Calculated properties

Compound & System & Functional & Remark & V(r = 0.5 Å) [eV] & V(r = 0.6 Å) [eV] & V(r = 0.7 Å) [eV] & V(r = 0.8 Å) [eV] & V(r = 0.9 Å) [eV] & V(r = 1 Å) [eV] \\
\hline
an isolated pair of neutral Se and Pt atoms & lowest electronic state found, relative to the separate atoms & scalar-relativistic MP2 & not checked against measurements & 3140.6 & 1643.6 & 926.7 & 554.3 & 342.0 & 212.4 \\